Simulation summary

r²SCAN+rVV10 and r²SCAN gives KSnSb (P6_3mc) (remark: signs depend on the cell's orientation) a piezoelectric strain coefficient (d15) of -3.9 pC/N, a piezoelectric strain coefficient (d31) of -3.4 pC/N and a piezoelectric strain coefficient (d33) of 4.5 pC/N.
r2SCAN gives Ca4OCl6 (P6_3mc) (remark: signs depend on the cell's orientation) a piezoelectric strain coefficient (d15) of 3.2 pC/N, a piezoelectric strain coefficient (d31) of 1.0 pC/N and a piezoelectric strain coefficient (d33) of -2.5 pC/N.
r²SCAN+rVV10 and r²SCAN gives Ag2Al2TeSe3 (C2) (remark: signs depend on the cell's orientation) a piezoelectric strain coefficient (d34) of -8.1 pC/N and a piezoelectric strain coefficient (d36) of -8.6 pC/N.
r2SCAN predicts that cristobalite-type boron orthophosphate (remark: signs depend on the cell's orientation) has a piezoelectric strain coefficient (d14) of 0.4 pC/N, a piezoelectric strain coefficient (d15) of 2.3 pC/N, a piezoelectric strain coefficient (d31) of 1.3 pC/N and a piezoelectric strain coefficient (d36) of 4.8 pC/N.
r2SCAN gives MgBeS2 (Cm) (remark: signs depend on the cell's orientation) a piezoelectric strain coefficient (d31) of -0.2 pC/N, a piezoelectric strain coefficient (d32) of 0.1 pC/N, a piezoelectric strain coefficient (d33) of -0.1 pC/N and a piezoelectric strain coefficient (d35) of -1.9 pC/N.
r²SCAN+U and HSE06 gives Zn2MnF6 (R3) (remark: signs depend on the cell's orientation) a piezoelectric strain coefficient (d11) of 1.7 pC/N, a piezoelectric strain coefficient (d14) of 6.5 pC/N, a piezoelectric strain coefficient (d15) of -1.4 pC/N, a piezoelectric strain coefficient (d22) of -2.4 pC/N, a piezoelectric strain coefficient (d31) of 0.1 pC/N and a piezoelectric strain coefficient (d33) of 2.5 pC/N.
r2SCAN gives HfTi2Ni4Sb4 (I-42m) (remark: signs depend on the cell's orientation) a piezoelectric strain coefficient (d14) of -3.9 pC/N and a piezoelectric strain coefficient (d36) of -3.1 pC/N.
r²SCAN+rVV10 and r²SCAN gives BaAs2 (Pc) (remark: signs depend on the cell's orientation) a piezoelectric strain coefficient (d31) of -2.1 pC/N, a piezoelectric strain coefficient (d32) of -2.8 pC/N, a piezoelectric strain coefficient (d33) of 5.0 pC/N and a piezoelectric strain coefficient (d35) of 7.2 pC/N.
r²SCAN+rVV10 and r²SCAN gives GaPSe2S2 (P1) (remark: signs depend on the cell's orientation) a piezoelectric strain coefficient (d21) of 1.6 pC/N, a piezoelectric strain coefficient (d22) of 1.1 pC/N, a piezoelectric strain coefficient (d23) of -1.0 pC/N, a piezoelectric strain coefficient (d24) of -0.3 pC/N, a piezoelectric strain coefficient (d25) of -1.3 pC/N and a piezoelectric strain coefficient (d26) of -1.4 pC/N.
r²SCAN+rVV10 and HSE06 gives Mg4MnTe4S (I-4) (remark: signs depend on the cell's orientation) a piezoelectric strain coefficient (d14) of 6.2 pC/N, a piezoelectric strain coefficient (d15) of 4.8 pC/N, a piezoelectric strain coefficient (d31) of 2.7 pC/N and a piezoelectric strain coefficient (d36) of 5.8 pC/N.
r²SCAN+U and HSE06 gives Ca4MgNi3Si8O24 (C2) (remark: signs depend on the cell's orientation) a piezoelectric strain coefficient (d14) of -0.6 pC/N, a piezoelectric strain coefficient (d16) of -0.1 pC/N, a piezoelectric strain coefficient (d21) of 0.1 pC/N, a piezoelectric strain coefficient (d22) of -0.3 pC/N, a piezoelectric strain coefficient (d23) of 0.1 pC/N and a piezoelectric strain coefficient (d25) of -0.1 pC/N.
r2SCAN gives SnB4S7 (Pmn2_1) (remark: signs depend on the cell's orientation) a piezoelectric strain coefficient (d15) of 1.0 pC/N, a piezoelectric strain coefficient (d24) of 6.3 pC/N, a piezoelectric strain coefficient (d31) of 1.5 pC/N, a piezoelectric strain coefficient (d32) of 1.1 pC/N and a piezoelectric strain coefficient (d33) of 3.0 pC/N.
r2SCAN gives ScAsO3 (R3m) (remark: signs depend on the cell's orientation) a piezoelectric strain coefficient (d15) of -26.1 pC/N, a piezoelectric strain coefficient (d22) of 4.5 pC/N, a piezoelectric strain coefficient (d31) of -1.3 pC/N and a piezoelectric strain coefficient (d33) of -1.8 pC/N.
r2SCAN gives Cd4BeS5 (I-4) (remark: signs depend on the cell's orientation) a piezoelectric strain coefficient (d14) of 6.9 pC/N, a piezoelectric strain coefficient (d15) of 4.6 pC/N, a piezoelectric strain coefficient (d31) of 2.6 pC/N and a piezoelectric strain coefficient (d36) of 6.3 pC/N.
r2SCAN gives Zn5Se4S (R3m) (remark: signs depend on the cell's orientation) a piezoelectric strain coefficient (d15) of 0.3 pC/N, a piezoelectric strain coefficient (d22) of 0.1 pC/N, a piezoelectric strain coefficient (d31) of 0.1 pC/N and a piezoelectric strain coefficient (d33) of -0.4 pC/N.
r2SCAN predicts that LiNbO2 (R3m) (remark: signs depend on the cell's orientation) has a piezoelectric strain coefficient (d15) of -32.8 pC/N, a piezoelectric strain coefficient (d22) of -2.7 pC/N, a piezoelectric strain coefficient (d31) of -0.5 pC/N and a piezoelectric strain coefficient (d33) of 0.2 pC/N.
r2SCAN predicts that gallium(II) oxide (GaO) (Imm2) (remark: signs depend on the cell's orientation) has a piezoelectric strain coefficient (d15) of -1.1 pC/N, a piezoelectric strain coefficient (d24) of -1.0 pC/N, a piezoelectric strain coefficient (d31) of -1.1 pC/N, a piezoelectric strain coefficient (d32) of 3.1 pC/N and a piezoelectric strain coefficient (d33) of 7.4 pC/N.
r²SCAN+rVV10 and r²SCAN gives Ba4OCl6 (P63mc) (remark: signs depend on the cell's orientation) a piezoelectric strain coefficient (d15) of 3.6 pC/N, a piezoelectric strain coefficient (d31) of 4.8 pC/N and a piezoelectric strain coefficient (d33) of -14.3 pC/N.
r²SCAN+U and HSE06 gives Mn2GaCrO6 (P1) (remark: signs depend on the cell's orientation) a piezoelectric strain coefficient (d31) of -2.4 pC/N, a piezoelectric strain coefficient (d32) of 0.9 pC/N, a piezoelectric strain coefficient (d33) of -1.3 pC/N, a piezoelectric strain coefficient (d34) of 6.6 pC/N, a piezoelectric strain coefficient (d35) of -1.3 pC/N and a piezoelectric strain coefficient (d36) of 2.8 pC/N.
r2SCAN gives Ag4CdSi2S7 (Cc) (remark: signs depend on the cell's orientation) a piezoelectric strain coefficient (d31) of 6.0 pC/N, a piezoelectric strain coefficient (d32) of -1.6 pC/N, a piezoelectric strain coefficient (d33) of -6.8 pC/N and a piezoelectric strain coefficient (d35) of 16.5 pC/N.
r2SCAN predicts that Al7BN8 (Cm) (remark: signs depend on the cell's orientation) has a piezoelectric strain coefficient (d11) of -4.2 pC/N, a piezoelectric strain coefficient (d12) of 1.5 pC/N, a piezoelectric strain coefficient (d13) of 1.8 pC/N, a piezoelectric strain coefficient (d15) of 0.2 pC/N, a piezoelectric strain coefficient (d24) of 2.8 pC/N and a piezoelectric strain coefficient (d26) of 0.2 pC/N.
r²SCAN+rVV10 and r²SCAN gives Y4AgBiS8 (R3m) (remark: signs depend on the cell's orientation) a piezoelectric strain coefficient (d15) of 4.3 pC/N, a piezoelectric strain coefficient (d22) of 1.4 pC/N, a piezoelectric strain coefficient (d31) of -0.7 pC/N and a piezoelectric strain coefficient (d33) of 4.4 pC/N.
r2SCAN gives YBi(PO4)2 (I-4m2) (remark: signs depend on the cell's orientation) a piezoelectric strain coefficient (d15) of 8.9 pC/N and a piezoelectric strain coefficient (d31) of 2.9 pC/N.
r2SCAN gives zinc bichromate (ZnCr2O7) (P2_1) (remark: signs depend on the cell's orientation) a piezoelectric strain coefficient (d14) of 0.6 pC/N, a piezoelectric strain coefficient (d16) of -1.6 pC/N, a piezoelectric strain coefficient (d21) of -5.7 pC/N, a piezoelectric strain coefficient (d22) of 15.7 pC/N, a piezoelectric strain coefficient (d23) of 2.1 pC/N and a piezoelectric strain coefficient (d25) of -2.1 pC/N.
r²SCAN+rVV10 and r²SCAN gives InSe3 (P1) (remark: signs depend on the cell's orientation) a piezoelectric strain coefficient (d21) of 0.3 pC/N, a piezoelectric strain coefficient (d22) of -12.5 pC/N, a piezoelectric strain coefficient (d23) of 8.6 pC/N, a piezoelectric strain coefficient (d24) of 0.8 pC/N, a piezoelectric strain coefficient (d25) of -5.6 pC/N and a piezoelectric strain coefficient (d26) of -9.2 pC/N.
r2SCAN gives Cu2CdSiSe2S2 (C2) (remark: signs depend on the cell's orientation) a piezoelectric strain coefficient (d14) of -0.7 pC/N, a piezoelectric strain coefficient (d16) of 4.1 pC/N, a piezoelectric strain coefficient (d21) of 2.6 pC/N, a piezoelectric strain coefficient (d22) of 0.7 pC/N, a piezoelectric strain coefficient (d23) of -2.9 pC/N and a piezoelectric strain coefficient (d25) of -2.8 pC/N.
r2SCAN gives Dy3WO6(BO3) (P6_3) (remark: signs depend on the cell's orientation) a piezoelectric strain coefficient (d14) of -4.2 pC/N, a piezoelectric strain coefficient (d15) of 10.8 pC/N, a piezoelectric strain coefficient (d31) of 0.6 pC/N and a piezoelectric strain coefficient (d33) of 1.3 pC/N.
r2SCAN gives Sn3GeO5 (P2_1) (remark: signs depend on the cell's orientation) a piezoelectric strain coefficient (d34) of -27.3 pC/N and a piezoelectric strain coefficient (d36) of 6.0 pC/N.
r²SCAN+rVV10 and r²SCAN gives GeSbF5 (P1) (remark: signs depend on the cell's orientation) a piezoelectric strain coefficient (d11) of 16.6 pC/N, a piezoelectric strain coefficient (d12) of 0.5 pC/N, a piezoelectric strain coefficient (d13) of -9.1 pC/N, a piezoelectric strain coefficient (d14) of 26.4 pC/N, a piezoelectric strain coefficient (d15) of -49.8 pC/N and a piezoelectric strain coefficient (d16) of -19.5 pC/N.
r²SCAN+rVV10 and r²SCAN gives NaSrP (P-62m) (remark: signs depend on the cell's orientation) a piezoelectric strain coefficient (d11) of -2.3 pC/N.
r²SCAN+rVV10 and r²SCAN gives In2Te2S (Imm2) (remark: signs depend on the cell's orientation) a piezoelectric strain coefficient (d15) of -2.7 pC/N, a piezoelectric strain coefficient (d24) of 25.5 pC/N, a piezoelectric strain coefficient (d31) of -1.4 pC/N, a piezoelectric strain coefficient (d32) of 1.0 pC/N and a piezoelectric strain coefficient (d33) of 4.7 pC/N.
r2SCAN gives Na4SnO3 (Cc) (remark: signs depend on the cell's orientation) a piezoelectric strain coefficient (d11) of -4.0 pC/N, a piezoelectric strain coefficient (d12) of 3.1 pC/N, a piezoelectric strain coefficient (d13) of -2.9 pC/N, a piezoelectric strain coefficient (d15) of 7.8 pC/N, a piezoelectric strain coefficient (d24) of 5.9 pC/N and a piezoelectric strain coefficient (d26) of 1.3 pC/N.